DFT results

CuIn$_5$Te$_8$ [P-42m, No. 111] | perturbation theory (r2SCAN) | ε$_{inf}$ specified in the AMSET settings 10.0